Calculated properties

Within DD-PBE0, Cl on O's site in amorphous Ga-Zn oxide (Ga:Zn = 1:1) (mean over sites) (remark: a learned potential made the glass; not checked against measurements) is found to have an incorporation energy of ½Cl2 into the O vacancy (initial charge 0, final charge +1, Fermi energy at the CBM, negative if exothermic) of -1.05 eV and an incorporation energy of ½Cl2 into the O vacancy (initial charge +2, final charge +1, Fermi energy at the CBM, negative if exothermic) of -3.34 eV.
Within DD-PBE0, F_O in amorphous Ga-Zn oxide (Ga:Zn = 2:1) (on a threefold-coordinated O site with Ga (1.82, 1.95 Å) and Zn (1.98 Å) neighbors in the pristine host) (remark: a learned potential made the glass; not checked against measurements; one site in one model) is found to have an incorporation energy of ½F2 into the O vacancy (initial charge 0, final charge +1, Fermi energy at the CBM, negative if exothermic) of -3.46 eV and an incorporation energy of ½F2 into the O vacancy (initial charge +2, final charge +1, Fermi energy at the CBM, negative if exothermic) of -5.33 eV.
Within DD-PBE0, Cl_O in amorphous In-Zn oxide (In:Zn = 1:5) (mean across sites) (remark: a learned potential made the glass; not checked against measurements; the sites that gave a value needn't be typical) is found to have an incorporation energy of ½Cl2 into the O vacancy (initial charge 0, final charge +1, Fermi energy at the CBM, negative if exothermic) of -1.98 eV and an incorporation energy of ½Cl2 into the O vacancy (initial charge +2, final charge +1, Fermi energy at the CBM, negative if exothermic) of -2.39 eV.